DFT results

crystal; space group; functional; elastic constant C44 [GPa]
ordered Hg0.5Zn0.5S; P3m1; Stillinger-Weber (force field); 22.90